DFT results

compound; space group; system; theory; remark; result
AgMg(110) on fluorite-structured ThO2(111); -; -; r2SCAN+rVV10; this method failed a lab check: a work of adhesion's change between two substrates; "work of separation 0.890 J m⁻²; work of adhesion W_ad (at most 2γ_metal) 0.894 J m⁻²; wetting angle θ 100 °"
YVO4(100) [I41/amd] on Cs2SnCl6(111) [Fm-3m]; -; -; r2SCAN+rVV10 with HSE06 band edges; -; "barrier height for holes going from YVO4 to Cs2SnCl6 0.0775 eV; barrier height for electrons going from Cs2SnCl6 to YVO4 0.612 eV"
NiB(010) [Cmcm]/InGaZnO4(11-20) [R3m] junction; -; -; r2SCAN+rVV10; this method failed a lab check: work of separation; work of separation 1.18 J m⁻²
MnPt(001) [P4/mmm]/AlInP2(001) [P-4m2] [zincblende (100)] junction; -; -; r2SCAN+rVV10; -; d_min (film–substrate) 2.39 Å
Au(100) [Fm-3m]/TiAlN2(110) [P4/mmm] [rock salt (100)] junction, lattice match 3; -; -; r2SCAN+rVV10; -; "work of separation 1.88 J m⁻²; d_min (film–substrate) 2.53 Å; work function difference (Au minus TiAlN2) 2.82 eV"
KCl(100) [Fm-3m] on SrCuAs(10-10) [P63/mmc]; -; -; r2SCAN+rVV10 with HSE06 band edges; -; "barrier height for holes going from KCl to SrCuAs -6.00 eV; barrier height for electrons going from SrCuAs to KCl 0.0705 eV"
NbGa3(001) [I4/mmm]/Ga2Se3(010) [Cc] junction; -; -; r2SCAN+rVV10; this method failed a lab check: work of separation; work of separation 1.10 J m⁻²
CuGaS2(103) [I-42d]/CuInS2(103) [I-42d] junction; -; -; r2SCAN+rVV10; -; "work of separation 1.76 J m⁻²; d_min (film–substrate) 2.30 Å; interface dipole barrier -0.205 eV"
Pt(111) [Fm-3m]/NiMnSb(111) [F-43m] junction; -; -; r2SCAN+rVV10; -; "work of separation 3.81 J m⁻²; d_min (film–substrate) 2.41 Å; work function difference (Pt minus NiMnSb) 2.03 eV"
Cr on Ge(110); -; -; r2SCAN; -; interface energy per unit area 1.45 J m⁻²
Sc6SiSe5; C2/m; -; r2SCAN; -; formation energy from the elements -1.70 eV per atom
1L-WS2 contacted by Mo(110); -; -; r2SCAN+rVV10 with HSE06 band edges; this method failed a lab check: a barrier's change between two contacts, against spectra; "Schottky barrier to the conduction band 0.744 eV; Schottky barrier to the valence band 1.32 eV"
P4/nmm NaMgAs(101) on Pm-3m SrTiO3(100), fit 2; -; -; r2SCAN+rVV10 with HSE06 band edges; -; "barrier height for holes going from NaMgAs to SrTiO3 2.58 eV; barrier height for electrons going from SrTiO3 to NaMgAs 1.00 eV"
P42/nmc HfO2(100) on Pm-3m BaSnO3(110), fit 2; -; -; r2SCAN+rVV10 with HSE06 band edges; -; "barrier height for holes going from HfO2 to BaSnO3 0.153 eV; barrier height for electrons going from BaSnO3 to HfO2 3.87 eV"
1L-BiOCl/1L-Bi2Te3; -; -; r2SCAN+rVV10; -; "interfacial binding energy (E_b) 11.9 meV/Å^2; interface spacing 3.46 Å; interfacial dipole step ΔV -0.0446 eV"
SrSiO3(11-1) [C2/c] on TaVO5(100) [Pnma]; -; -; r2SCAN+rVV10 with HSE06 band edges; -; "barrier height for holes going from SrSiO3 to TaVO5 0.599 eV; barrier height for electrons going from TaVO5 to SrSiO3 3.56 eV"
Cu2SnTe3(010) [Imm2]/LuNiSb(110) [F-43m] junction; -; -; r2SCAN+rVV10; this method failed a lab check: work of separation; work of separation 1.76 J m⁻²
I4/mmm TiH2(112) on I-42d AgGaTe2(110); -; -; r2SCAN+rVV10 with HSE06 band edges; this method failed a lab check: a barrier's change between two metals on one substrate; "Schottky barrier to the conduction band 0.361 eV; Schottky barrier to the valence band 0.698 eV"
MoO2(101) [P42/mnm]/CaMg2As2(0001) [P-3m1] junction; -; -; r2SCAN+rVV10; -; "d_min (film–substrate) 1.99 Å; interface dipole barrier 0.320 eV"
Zn2CdMgS4; No. 82; partner: Ag(001); r2SCAN; -; "work of adhesion at the interface with Ag(001) calculated with the r2SCAN functional 0.51 J m⁻²; ratio of work of adhesion to work of cohesion for the interface with Ag(001) (DFT-r2SCAN) 0.25"
P3121 IrGe4(0001) on Pm-3m LaZn(111); -; -; r2SCAN+rVV10; -; "work of separation 3.05 J m⁻²; d_min (film–substrate) 2.51 Å; work function difference (IrGe4 minus LaZn) 2.08 eV"
LaScO3/SrSnO3 heterojunction on a (001) LaScO3 substrate; -; -; a dielectric-dependent hybrid + spin-orbit coupling; this method failed a lab check: barrier for electrons; barrier height for electrons going from LaScO3 to SrSnO3 -2.50 eV
1L-GaS/1L-BiI3; -; -; r2SCAN+rVV10 with HSE06 band edges; this method failed a lab check: barrier for holes; barrier height for holes going from BiI3 to GaS 0.00882 eV
In(101) on HfO2(101) (tetragonal zirconia type); -; -; r2SCAN+rVV10; -; equilibrium interface separation d_eq 2.48 Å